HISS run on m-HfO2, Cu_Hf, net magnetization 1 μB (q = -2), 0 μB (q = -3) (remark: such values missed their lab check) finished: E_em for electron capture at q = -2 (vertical, if radiative) = 0.39 eV, vertical defect-to-conduction-band transition energy, initial charge -3 = 2.78 eV